Calculated properties

According to r2SCAN, Y2NiIn in P21/m has a mean bond length between the In site and its 9 nearest neighbours of 3.071 angstrom.